Computed values

According to r²SCAN, NbB3 (#15) has an imaginary dielectric function ε_2 (interband only) at 3 eV of 13 and an imaginary dielectric function ε_2 (interband only) at 5 eV of 9.9.

According to r²SCAN, Pd8In2Sb (#12) has an imaginary dielectric function ε_2 (interband only) at 3 eV of 9.7 and an imaginary dielectric function ε_2 (interband only) at 5 eV of 6.2.

According to r²SCAN+rVV10, C10H10Cl4I2N2O2U (#12) has a V_zz at the O nucleus of -0.26 ×10²¹ V/m², a η_Q(O) of 0.14, a magnitude of the O quadrupole coupling constant of 0.161 MHz, a maximum oxygen nuclear quadrupole resonance (NQR) frequency of 0.048 MHz, a V_zz at the I nucleus of 120 ×10²¹ V/m² and a η_Q(I) of 0.17.

At the r²SCAN+rVV10 level, C13H11CuN3O6 (#2) shows a per-atom electron population of the occupied Cu(3d) states of 9.2, an occupied Cu 3d band center relative to the valence band maximum of -2.09 eV, a per-atom electron population of the occupied C(2p) states of 2.5, an occupied C 2p band center relative to the valence band maximum of -5.37 eV, a per-atom electron population of the occupied O(2p) states of 4.7 and an occupied O 2p band center relative to the valence band maximum of -3.84 eV.

At the r²SCAN level, Y3GeSe2 (#164) shows an Y–Ge nearest-neighbor distance of 2.84 Å and an Y–Se nearest-neighbor distance of 2.90 Å.

According to r²SCAN+rVV10, WSe2 (#12) has a lightness in the CIE L*a*b* color space of 63, a redness (a*) of 2, a CIELAB b* of -3 and a CIELAB chroma of 3.

At the r²SCAN level, Ca2CdP2 (#36) shows an electron effective mass along the a axis of 0.20 mₑ, an effective mass of electrons along the crystallographic b axis of 1.4 mₑ and an electron effective mass along [001] of 1.4 mₑ.

According to r²SCAN + SOC, BaHfSe2S (#123) has a spin splitting of the valence band of 0.00 meV, a spin-splitting parameter α of the valence band of 0.00 eV Å, a spin-orbit split-off energy of the conduction band of 0.23 eV, a spin-orbit-induced spin splitting in the conduction band of 0.00 meV and a spin-splitting coefficient α_CB of 0.00 eV Å.

According to r²SCAN, NbFeNiRu (#47) has a per-atom electron population of the occupied Ru(4d) states of 7.4 and a DOS-weighted average of E − E_F over occupied Ru 4d states of -2.80 eV.

According to r²SCAN, Sr3AgAl3Ge2 (#189) has a per-atom electron population of the occupied Ge(4p) states of 3.5 and a DOS-weighted average of E − E_F over occupied Ge 4p states of -1.89 eV.

According to r²SCAN+rVV10, Ge3AsP2 (#12) has a mean Bader atomic volume of germanium of 18.2 Å³, a mean Bader atomic volume of arsenic of 26.8 Å³ and a mean Bader atomic volume of phosphorus of 26.0 Å³.

At the r²SCAN level, Sr2Cu2Zn3 (#12) shows a hyperbolic window width of 0.00 eV and a mean imaginary dielectric constant ε₂ due to interband transitions at wavelengths of 800 to 2500 nm of 35.